Simulation summary

Formula; Space group; Case; Functional; Remark; Result
TaW2Mo2; R-3m; (0001)-oriented surface, 9.1 Å thick film; GGA-PBEsol; -; work function φ 4.12 eV
L12-ordered AgCu3; -; (111)-oriented surface, 8.6 Å thick film; r²SCAN; -; density of states within about 0.2 eV of the Fermi energy 0.250 states/eV per atom
YPt2Ga; P6_3/mmc; -; GGA-PBEsol; -; lowest Γ-point phonon frequency excluding acoustic modes (imaginary reported as negative) 63.17 cm-1
Fe2SiGe; P21; -; r²SCAN; -; "density of states within about 0.4 eV of the Fermi energy 0.635 states/eV per atom; spin polarization near the Fermi level -52.67 %; maximum local spin moment 1.548 μB; mixing enthalpy with respect to P213 FeSi and P213 FeGe 36.83 meV atom⁻¹"
SrAc2S2H4; I4/mmm; neutral S interstitial, periodic cell with 45 atoms; GGA-PBEsol; -; "calculated widest gap in the density of states around E_F 1.370 eV; calculated energy gap between occupied and unoccupied states 1.370 eV"
Ca2HgSn; Fm-3m; (110)-oriented surface, 10.7 Å thick film; SevenNet-l3i5+D3(BJ) (machine-learned potential); -; specific surface energy 0.65 J m⁻²
V2MoMn; P4/mmm; neutral Mo on the Mn site, periodic cell with 32 atoms; GGA-PBEsol; -; density of states within about 0.4 eV of the Fermi energy 0.635 states/eV per atom
PdAuIn2; P-3m1; (10-10)-oriented surface, 7.3 Å thick film; HSE; -; calculated electronic band gap 0.00 eV
Mg3ScAlSiO8; Cm; -; r²SCAN; -; cell volume per atom 10.3 Å³ per atom
Ba4GeBr4; C2/m; -; PET-MAD-S 1.6 (machine-learned potential); without LO-TO splitting; highest Γ-point phonon frequency 146 cm-1
MgCd2Cl6; -; sheet; HSEsol; -; "calculated widest gap in the density of states around E_F 5.479 eV; calculated energy gap between occupied and unoccupied states 5.479 eV"
Mg2HgZnS4; R3m; Se substituting for S (next to 4 Mg), dopant: Se, 25%; HSE; -; "cell length a 4.052 angstrom; lattice constant c 39.94 angstrom; average of the 4 shortest interatomic distances from the doping site 2.541 angstrom; atomic volume change ΔΩ/Ω_0 3.855 %"
MgScSe2; P-3m1; S substituting for Se (next to 3 Mg and 3 Sc), sublattice concentration 1/18; r²SCAN; -; density of states within about 0.4 eV of the Fermi energy 0.338 states/eV per atom
Ba3MnN3; P6_3/m; (0001)-oriented surface, 13.6 Å thick film; HSE; -; net spin moment 0.17 μB per atom
Pt4Ni4Ga; I4/mmm; -; r²SCAN-L; -; net spin moment 0.30 μB per atom
CoAl3; P-3m1; (10-10) surface, 14.6 Å film; EAM (force field); -; specific surface energy 1.51 J m⁻²